Compound, Theory, Computed smallest direct gap [eV]
double perovskite strontium aluminum niobate, HSE06, 4.51